Computed values

Compound; System; Functional; Remark; Reaction energy of the ligand's uptake [eV]
alpha-AlF3 (01-12) slab with one surplus AlF3 formula unit on the surface; reaction Al(acnac)* + F* + Hacnac(g) → Al(acnac)2* + HF(g) (acnac = 4-iminopent-2-en-2-olate) at the added Al atom (originally bonded to 5 F), 1.92 nm² cell; rev-vdW-DF2//r2SCAN+rVV10; "not checked against measurements; a state may be metastable"; -0.49
surface-fluorinated α-Al2O3(0001), 10.2 F nm⁻²; reaction Al* + F* + Hacnac(g) → Al(acnac)* + HF(g) (acnac = 4-iminopent-2-en-2-olate) at a top Al atom (originally bonded to 3 F and 3 O), in a rebuilt form of the surface, 1.37 nm² cell; ωB97M-V//r2SCAN+rVV10; "not checked against measurements; the surface has many rebuilt forms, and lower ones may exist"; -1.98
MnCl2(10-14) surface; reaction Mn* + Cl* + HNMe2(g) → Mn(NMe2)* + HCl(g) at a top Mn atom (originally bonded to 5 Cl), 1.58 nm² cell; rev-vdW-DF2//r2SCAN+rVV10; not checked against measurements; 0.88
β-ZrF4 (-111) surface; reaction ZrI* + F* + HI(g) → ZrI2* + HF(g) at a top Zr atom (originally bonded to 6 F), 1.80 nm² cell; rev-vdW-DF2//r2SCAN+rVV10; not checked against measurements; 0.85
CoCl2(10-14) with a single extra CoCl2 formula unit; reaction Co* + Cl* + Hhfac(g) → Co(hfac)* + HCl(g) at the added Co atom (originally bonded to 4 Cl), 1.49 nm² cell; rev-vdW-DF2//r2SCAN+rVV10; not checked against measurements; -0.45
CuCl(110) surface; reaction Cu* + CO(g) → Cu(CO)* at a top Cu atom (originally bonded to 3 Cl), 1.60 nm² cell; rev-vdW-DF2//r2SCAN+rVV10; "not checked against measurements; the whole slab distorted, so it may not be the real surface"; -0.96
adsorbate-free Y2O3(111) (bixbyite); reaction YCl3(CH3CN)* + CH3CN(g) → YCl3(CH3CN)2* at a top Y atom (originally bonded to 5 O), 1.94 nm² cell; r2SCAN+rVV10; "not checked against measurements; a state may be metastable"; -0.41
SnF4(001) surface; reaction Sn(dmae)* + F* + Hdmae(g) → Sn(dmae)2* + HF(g) (dmae = 2-dimethylaminoethoxide) at a top Sn atom (originally bonded to 6 F), 1.65 nm² cell; HSE06-D3(BJ)//r2SCAN+rVV10; not checked against measurements; 0.00
bare bixbyite In2O3(111); reaction In(SCH3)* + CH3SH(g) → In(SCH3)2* + H* (on O) at a top In atom (originally bonded to 5 O), 1.78 nm² cell; HSE06-D3(BJ)//r2SCAN+rVV10; "not checked against measurements; a state may be metastable"; -1.26
SrF2(111); reaction Sr(NMe2)* + F* + Ga(NMe2)3(g) → Sr(NMe2)2* + GaF(NMe2)2(g) at a top Sr atom (originally bonded to 7 F), 1.29 nm² cell; ωB97M-V//r2SCAN+rVV10; not checked against measurements; 1.48
fluorinated monoclinic ZrO2(-111), with 18.0 F per nm²; "reaction Zr(CF3COO)2* + F* + CF3COOH(g) → Zr(CF3COO)3* + HF(g) at a top Zr atom (originally bonded to 6 F; already out on the surface, 6.4 Å from its lattice site), in a rebuilt form of the surface, 1.33 nm² cell"; ωB97M-V//r2SCAN+rVV10; "not checked against measurements; includes a rearrangement of the surface; the surface has many rebuilt forms, and lower ones may exist; the surface is metastable, as it has a lower form"; -0.30
MgCl2(10-14); reaction Mg* + SMe2(g) → Mg(SMe2)* at a top Mg atom (originally bonded to 5 Cl), 1.56 nm² cell; ωB97M-V//r2SCAN+rVV10; not checked against measurements; -0.93
HfF4(-111) surface; reaction Hf(hfac)2* + F* + Hhfac(g) → Hf(hfac)3* + HF(g) at a top Hf atom (originally bonded to 6 F), 1.78 nm² cell; r2SCAN+rVV10; "not checked against measurements; a state may be metastable"; 0.28
CuBr(110) surface; reaction Cu* + CO(g) → Cu(CO)* at a top Cu atom (originally bonded to 3 Br), 1.78 nm² cell; r2SCAN+rVV10; "not checked against measurements; the whole slab distorted, so it may not be the real surface"; -1.05
(100)-oriented δ-ZnCl2 surface; reaction Zn(PEt3)* + PEt3(g) → Zn(PEt3)2* at a top Zn atom (originally bonded to 4 Cl), 1.82 nm² cell; rev-vdW-DF2//r2SCAN+rVV10; not checked against measurements; -0.75
BaF2(111) surface; reaction Ba(Me2amd)* + F* + H(Me2amd)(g) → Ba(Me2amd)2* + HF(g) (Me2amd = N,N'-dimethylacetamidinate) at a top Ba atom (originally bonded to 7 F), 1.48 nm² cell; r2SCAN+rVV10; not checked against measurements; 1.17